DD-r²SCANH run on orthorhombic Mg3CdO4 in Pmmm, no. 47 finished: calculated minimum vertical band gap = 5.619 eV
DFT-HSE06 run on monoclinic Au2Al2S3Te in C2, no. 5 (remark: doubtful: two programs disagree under PBEsol) finished: calculated minimum vertical band gap = 2.425 eV